First-principles data

Crystal; Method; VBO (film relative to the substrate) [eV]; CBO (film relative to the substrate) [eV]
Fe₂O₃(10-11)/ferroelectric orthorhombic HfO₂(100) stack; r2SCAN+rVV10 with HSE06 band edges; 0.856; -1.74
GaSb(100)/Sr₃As₄(110) stack; r2SCAN+rVV10 with HSE06 band edges; 0.780; 0.264